Calculations on an isolated pair of neutral Al and Te atoms (lowest electronic state found, spin-unrestricted) with scalar-relativistic Hartree-Fock (remark: unlike r2SCAN's) yield a N↑ − N↓ at 0.5 Å separation of 3 and a N↑ − N↓ at 0.6 Å separation of 3. Calculations on the pre-reaction complex of the gas-phase protolysis Al(CH$_3$)$_2$Cl + H$_2$O$_2$ → Al(CH$_3$)$_2$(OOH) + HCl (singlet state) with PBE0-D3(BJ)//ωB97X-D3(BJ) (remark: not checked against measurements) yield an enthalpy change from the free reactants at 298 K of -82.9 kJ/mol. With RPBE//rev-vdW-DF2, we obtain for IrCl* → Ir* + Cl* on Ir(111) an energy barrier for the surface reaction from the adsorbed initial state of 1.41 eV. With TASK on r²SCAN geometries, we obtain for the antiphase boundary on (110) in SiC (F-43m) (after sliding sideways from the ideal structure, under 2% tensile biaxial strain in the plane, repeated every 29 Å) (remark: not checked against measurements) a theoretical E$_g$ without the fault of 1.831 eV.